First-principles data

| crystal | symmetry | method | theoretical smallest direct gap [eV] |
|---|---|---|---|
| Ge₃SnSe₂Te₂ | P4mm, No. 99 | mBEEF | 0.540 |